Calculated properties

OsBeSi (I4mm)
functional: r2SCAN + spin-orbit coupling
valence spin splitting: 77 meV
conduction spin splitting: 51 meV

SrPbCdO4 (P2/m)
functional: r2SCAN + spin-orbit coupling
valence spin splitting: 0.00 meV
valence spin splitting coefficient α: 0.00 eV Å
conduction spin splitting: 0.00 meV
conduction spin splitting coefficient α: 0.00 eV Å

RbCuAu2S2 (C2/m)
functional: r2SCAN + spin-orbit coupling
valence spin splitting: 0.00 meV
valence spin splitting coefficient α: 0.00 eV Å
conduction spin splitting: 0.00 meV
conduction spin splitting coefficient α: 0.00 eV Å

YAlTiO5 (Pbam)
functional: r2SCAN + spin-orbit coupling
valence spin splitting: 0.00 meV
valence spin splitting coefficient α: 0.00 eV Å
conduction spin splitting: 0.00 meV
conduction spin splitting coefficient α: 0.00 eV Å

C6H10CdCl4N2 (P2_1/c)
functional: r2SCAN + spin-orbit coupling
valence spin splitting: 0.00 meV
valence spin splitting coefficient α: 0.00 eV Å
conduction spin splitting: 0.00 meV
conduction spin splitting coefficient α: 0.00 eV Å

C16H10N4O2 (P-1)
functional: r2SCAN + spin-orbit coupling
valence spin splitting: 0.00 meV
valence spin splitting coefficient α: 0.00 eV Å
conduction spin splitting: 0.00 meV
conduction spin splitting coefficient α: 0.00 eV Å

Li6Ac2O5(O2) (P-1)
functional: r2SCAN + spin-orbit coupling
valence spin splitting: 0.00 meV
valence spin splitting coefficient α: 0.00 eV Å
conduction spin splitting: 0.00 meV
conduction spin splitting coefficient α: 0.00 eV Å

Co4SnSe8 (F-43m)
functional: r2SCAN + spin-orbit coupling
valence spin splitting: 0.00 meV
conduction spin splitting: 0.00 meV
conduction spin splitting coefficient α: 0.12 eV Å

AgZnGaF6 (P-31c)
functional: r2SCAN + spin-orbit coupling
valence spin splitting: 0.00 meV
valence spin splitting coefficient α: 0.00 eV Å
conduction spin splitting: 0.00 meV
conduction spin splitting coefficient α: 0.00 eV Å

AgRhS2 (P3m1)
functional: r2SCAN + spin-orbit coupling
valence spin splitting: 75 meV
conduction spin splitting: 55 meV

CuGaW2O8 (C2/c)
functional: r2SCAN + spin-orbit coupling
valence spin splitting: 0.00 meV
valence spin splitting coefficient α: 0.00 eV Å
conduction spin splitting: 0.00 meV
conduction spin splitting coefficient α: 0.00 eV Å

CoVO4 (Cmcm)
functional: r2SCAN + spin-orbit coupling
valence spin splitting: 0.00 meV
valence spin splitting coefficient α: 0.00 eV Å
conduction spin splitting: 0.00 meV
conduction spin splitting coefficient α: 0.00 eV Å

Cs3ReO5 (Cmcm)
functional: r2SCAN + spin-orbit coupling
valence spin splitting: 0.00 meV
valence spin splitting coefficient α: 0.00 eV Å
conduction spin splitting: 0.00 meV
conduction spin splitting coefficient α: 0.00 eV Å

C7H5NO4 (P-1)
functional: r2SCAN + spin-orbit coupling
valence spin splitting: 0.00 meV
valence spin splitting coefficient α: 0.00 eV Å
conduction spin splitting: 0.00 meV
conduction spin splitting coefficient α: 0.00 eV Å

TlGeCl2F (P21/m)
functional: r2SCAN + spin-orbit coupling
valence spin splitting: 0.00 meV
valence spin splitting coefficient α: 0.00 eV Å
conduction spin splitting: 0.00 meV
conduction spin splitting coefficient α: 0.00 eV Å

C7H9LiO9S (P-1)
functional: r2SCAN + spin-orbit coupling
valence spin splitting: 0.00 meV
valence spin splitting coefficient α: 0.00 eV Å
conduction spin splitting: 0.00 meV
conduction spin splitting coefficient α: 0.00 eV Å

RbB3O5 (P212121)
functional: r2SCAN + spin-orbit coupling
valence spin splitting: 6 meV
conduction spin splitting: 0.00 meV

Ag2PdSnF8 (P-1)
functional: r2SCAN + spin-orbit coupling
valence spin splitting: 0.00 meV
valence spin splitting coefficient α: 0.00 eV Å
conduction spin splitting: 0.00 meV
conduction spin splitting coefficient α: 0.00 eV Å

CsBiPdF6 (Cm)
functional: r2SCAN + spin-orbit coupling
valence spin splitting: 7 meV
valence spin splitting coefficient α: 0.07 eV Å
conduction spin splitting: 4 meV
conduction spin splitting coefficient α: 0.17 eV Å

LiBa2GaO4 (P2_1/m)
functional: r2SCAN + spin-orbit coupling
valence spin splitting: 0.00 meV
valence spin splitting coefficient α: 0.00 eV Å
conduction spin splitting: 0.00 meV
conduction spin splitting coefficient α: 0.00 eV Å

Ba2YO3F (P4/nmm)
functional: r2SCAN + spin-orbit coupling
valence spin splitting: 0.00 meV
valence spin splitting coefficient α: 0.00 eV Å
conduction spin splitting: 0.00 meV
conduction spin splitting coefficient α: 0.00 eV Å

CsRb3Tl2Br6 (C2/m)
functional: r2SCAN + spin-orbit coupling
valence spin splitting: 0.00 meV
valence spin splitting coefficient α: 0.00 eV Å
conduction spin splitting: 0.00 meV
conduction spin splitting coefficient α: 0.00 eV Å

Sr2ZnMoO6 (P2_1/c)
functional: r2SCAN + spin-orbit coupling
valence spin splitting: 0.00 meV
valence spin splitting coefficient α: 0.00 eV Å
conduction spin splitting: 0.00 meV
conduction spin splitting coefficient α: 0.00 eV Å

Li5NCl2 (R-3m)
functional: r2SCAN + spin-orbit coupling
valence spin splitting: 0.00 meV
valence spin splitting coefficient α: 0.00 eV Å
conduction spin splitting: 0.00 meV
conduction spin splitting coefficient α: 0.00 eV Å